Calculated properties

| formula | symmetry | theory | reflectivity for light of wavelength 450 nm [%] | reflectivity for light of wavelength 550 nm [%] | reflectivity for light of wavelength 633 nm [%] | reflectivity for light of wavelength 650 nm [%] |
|---|---|---|---|---|---|---|
| Nb4BTe5 | C2/m, monoclinic | r²SCAN | 41 | 41 | 42 | 42 |
| ScRuRhSi | F-43m, cubic | r²SCAN | 40 | 51 | 51 | 51 |